First-principles data

Task: estimate the vdW-DF3-opt2 result for ScTe₃ [Cmcm, No. 63].
Answer: formation energy -0.73 eV/atom

Task: estimate the DFT-r2SCAN result for Cd₅GeAs₂S₄ [P4̄m2, No. 115].
Answer: volume 25.4 Å³/atom

Q: What does rev-vdW-DF2 give for NBrO₃ [P2₁2₁2₁, No. 19]?
A: The volume is 16.1 Å³/atom.

Task: estimate the DFT-r2SCAN result for ScSbO₄ [Pnc2, No. 30].
Answer: lattice thermal conductivity along a at 300 K by the Boltzmann equation in r2SCAN 16.90 W/(m K), lattice thermal conductivity along b at 300 K by the Boltzmann equation in r2SCAN 19.22 W/(m K), lattice thermal conductivity along c at 300 K by the Boltzmann equation in r2SCAN 18.09 W/(m K), free path beyond which half of the heat is carried at 300 K by the Boltzmann equation in r2SCAN 70.1 nm, mean lattice thermal conductivity with one isotope of each element at 300 K by the Boltzmann equation in r2SCAN 18.15 W/(m K) and share of the heat-carrying phonons' scattering that is by four-phonon collisions at 300 K by the Boltzmann equation in r2SCAN 2.0 %

Task: estimate the Boltzmann equation in PET-MAD, on a structure that the potential relaxed and DFT didn't result for Pt₃ZnO₇ [Pmn2₁, No. 31] (temperature: 300).
Answer: mean lattice thermal conductivity at 300 K by the Boltzmann equation in a learned potential 23.68 W/(m K), lattice thermal conductivity in its best direction at 300 K by the Boltzmann equation in a learned potential 49.76 W/(m K), lattice thermal conductivity in its worst direction at 300 K by the Boltzmann equation in a learned potential 10.09 W/(m K), ratio of the best direction's lattice thermal conductivity to the worst's at 300 K by the Boltzmann equation in a learned potential 4.93, mean lattice thermal conductivity with one isotope of each element at 300 K by the Boltzmann equation in a learned potential 24.21 W/(m K) and mean width of the phonons, as a share of their frequency, at 300 K by the Boltzmann equation in a learned potential 0.60 %

Task: estimate the perturbation theory (r2SCAN) result for Al₂AuCuTe₄ [I4̄, No. 82] (temperature: 600, bands: hse06, carriers: electrons, doping: 19).
Answer: electronic permittivity, as AMSET was given it 9.4

Q: What does DFT-r2SCAN give for B2 RuTi (spin-orbit: if heavy)?
A: The resistivity at 300 K of a square wire 8 nm wide in r2SCAN, with any correction for spin-orbit coupling is 25.9 μΩ cm.

Q: What does DFT-r2SCAN give for SnMgAg₂Te₄ [I4̄2m, No. 121]?
A: The density is 5.36 g/cm³, the energy above competing phases is 8 meV/atom and the cohesive energy is 2.85 eV/atom.

Task: estimate the r2SCAN+rVV10 result for NO₃CBF₄ [P2₁/m, No. 11].
Answer: formation energy -1.83 eV/atom

Q: What does DFT-PBEsol give for HfSc₄N₅ [I4/m, No. 87]?
A: The volume is 11.2 Å³/atom.

Task: estimate the r2SCAN+rVV10 result for Hg₂As₃P [Cm, No. 8].
Answer: free path beyond which half of the heat is carried at 300 K by the Boltzmann equation in r2SCAN 35.7 nm and share of the heat-carrying phonons' scattering that is by four-phonon collisions at 300 K by the Boltzmann equation in r2SCAN 18.0 %

Q: What does DFT-HSE06 give for Cd₄As₂Br₃ [Pa3̄, No. 205]?
A: The calculated band gap is 1.89 eV.

Task: estimate the DFT-r2SCAN result for Al₄ZnON₄ [P6₃mc, No. 186].
Answer: density 3.84 g/cm³, energy above competing phases 3 meV/atom and cohesive energy 5.44 eV/atom

Q: What does r2SCAN+rVV10 give for Ti₂Ag₃LiSe₆ [P31m, No. 157]?
A: The bulk modulus is 64 GPa.

Task: estimate the DFT-r2SCAN result for Be₃Ni₂Co [P3̄m1, No. 164] (spin-orbit: if heavy).
Answer: phonon-limited resistivity at 300 K along the best direction in r2SCAN, with any correction for spin-orbit coupling 3.78 μΩ cm, ratio of the highest to the lowest resistivity by direction in r2SCAN, with any correction for spin-orbit coupling 1.82, phonon-limited resistivity at 77 K by Ziman's formula in r2SCAN, with any correction for spin-orbit coupling 0.32 μΩ cm, rise of the phonon-limited resistivity with temperature at 300 K in r2SCAN, with any correction for spin-orbit coupling 0.451 % per K, Drude lifetime of the electrons at 300 K in r2SCAN, with any correction for spin-orbit coupling 48.5 fs and plasma energy in r2SCAN, with any correction for spin-orbit coupling 4.76 eV

Q: What does G0W0 from r2SCAN give for Sr2MgSbO6 [Fm-3m]?
A: The narrowing of the bands at the Fermi level by G0W0 from r2SCAN is 9 %, the occupied bandwidth by G0W0 from r2SCAN is 5.98 eV and the quasiparticle weight Z at the Fermi level by G0W0 from r2SCAN is 0.46.